Simulation summary

Y,H-codoped polar orthorhombic HfO2 (Pca2₁) with Y on 6.25% of cation sites and H on 3.12% of anion sites (0 GPa, one Hf30Y2O62H2 quasirandom supercell, spatially uniform +P to −P switching, cross-plane oxygen motion through Pbcm) was studied in DFT-PBEsol (remark: the same calculation in r2SCAN+rVV10 missed its lab check; real films switch at far lower fields), where its intrinsic E_c from the steepest slope of the path (forward) equals 17.4 MV/cm and its homogeneous-switching coercive field from the path's steepest slope, backward equals 17.4 MV/cm.

Within r²SCAN+rVV10, polar orthorhombic Hf0.5Zr0.5O2 (space group 29) with cation-site Ba at 3.12% and compensating O vacancies on 1.56% of the O sublattice ((001)-oriented film at -1% epitaxial strain, biaxial, one Zr16Hf15BaO63 special quasirandom structure, uniform switching through the t-phase) (remark: this method missed its lab check; real films switch at far lower fields) is found to have an intrinsic E_c from the steepest slope of the path (forward) of 13.2 MV/cm and a homogeneous-switching coercive field from the path's steepest slope, backward of 4.2 MV/cm.

Pca2₁ Hf0.5Zr0.5O2 with La on 6.25% and Ta on 6.25% of the cation sites (uniform switching with polar-spacer interchange, (001) film, ε_biax = -2%, one quasirandom Hf14Zr14La2Ta2O64 cell) was studied in DFT-PBEsol (remark: the same calculation in r2SCAN+rVV10 missed its lab check; real films switch at far lower fields), where its intrinsic E_c from the steepest slope of the path (forward) equals 11.1 MV/cm and its homogeneous-switching coercive field from the path's steepest slope, backward equals 11.5 MV/cm.